Calculated properties

- MnZrTe3 in P21/m: r²SCAN+rVV10 per-atom electron population of the occupied Te(5p) states 4.6, tellurium 5p band centre (filled states only, valence band top at zero) -3.01 eV
- La3Cu2In9 in Immm: r2SCAN meta-GGA per-atom electron population of the occupied La(5d) states 2.2, mean energy of the filled lanthanum 5d states measured from the Fermi level -1.98 eV, per-atom electron population of the occupied La(4f) states 0.1, mean energy of the filled lanthanum 4f states measured from the Fermi level -1.48 eV, per-atom electron population of the occupied Cu(3d) states 9.7, mean energy of the filled copper 3d states measured from the Fermi level -3.08 eV
- ZrNi2Zn20 in Fd-3m: r2SCAN meta-GGA per-atom electron population of the occupied Zr(4d) states 4.1, mean energy of the filled zirconium 4d states measured from the Fermi level -1.97 eV, per-atom electron population of the occupied Ni(3d) states 9.1, mean energy of the filled nickel 3d states measured from the Fermi level -2.31 eV, per-atom electron population of the occupied Zn(3d) states 10, mean energy of the filled zinc 3d states measured from the Fermi level -7.81 eV
- NaZnUN3 in P21/m: r2SCAN meta-GGA per-atom electron population of the occupied N(2p) states 4.0, nitrogen 2p band centre (filled states only, valence band top at zero) -2.30 eV
- BaSr2Zn3 in P4/mmm: r2SCAN meta-GGA per-atom electron population of the occupied Ba(5p) states 6.0, mean energy of the filled barium 5p states measured from the Fermi level -14.05 eV, per-atom electron population of the occupied Zn(3d) states 10, mean energy of the filled zinc 3d states measured from the Fermi level -7.20 eV
- Sc2Rh2Ga3Ge in Cm: r2SCAN meta-GGA per-atom electron population of the occupied Ga(4p) states 2.3, mean energy of the filled gallium 4p states measured from the Fermi level -3.25 eV, per-atom electron population of the occupied Ge(4s) states 1.3, mean energy of the filled germanium 4s states measured from the Fermi level -9.25 eV, per-atom electron population of the occupied Ge(4p) states 2.9, mean energy of the filled germanium 4p states measured from the Fermi level -3.61 eV
- Rb3NaZn2H8 in P-3m1: r2SCAN meta-GGA per-atom electron population of the occupied Rb(4p) states 6.0, rubidium 4p band centre (filled states only, valence band top at zero) -9.97 eV, per-atom electron population of the occupied Zn(3d) states 10, zinc 3d band centre (filled states only, valence band top at zero) -4.96 eV, per-atom electron population of the occupied H(1s) states 1.6, hydrogen 1s band centre (filled states only, valence band top at zero) -1.42 eV
- AgCuCr4Se8 in F-43m: r2SCAN meta-GGA per-atom electron population of the occupied Se(4p) states 4.6, mean energy of the filled selenium 4p states measured from the Fermi level -2.94 eV
- Sn2SbSe6 in C2/m: r²SCAN+rVV10 per-atom electron population of the occupied Se(4p) states 4.4, mean energy of the filled selenium 4p states measured from the Fermi level -2.65 eV
- Ba3FeRu2O9 in P63mc: r²SCAN+U per-atom electron population of the occupied O(2p) states 5.1, mean energy of the filled oxygen 2p states measured from the Fermi level -3.59 eV
- CsAg3ZrTe4 in P21/m: r²SCAN+rVV10 per-atom electron population of the occupied Cs(5p) states 6.0, cesium 5p band centre (filled states only, valence band top at zero) -8.71 eV, per-atom electron population of the occupied Ag(4d) states 9.9, silver 4d band centre (filled states only, valence band top at zero) -4.27 eV, per-atom electron population of the occupied Zr(4d) states 3.0, zirconium 4d band centre (filled states only, valence band top at zero) -2.19 eV
- Sc4ZnGa in P21/m: r2SCAN meta-GGA per-atom electron population of the occupied Sc(3d) states 1.9, mean energy of the filled scandium 3d states measured from the Fermi level -1.41 eV, per-atom electron population of the occupied Zn(3d) states 9.9, mean energy of the filled zinc 3d states measured from the Fermi level -7.23 eV, per-atom electron population of the occupied Ga(4s) states 1.3, mean energy of the filled gallium 4s states measured from the Fermi level -6.64 eV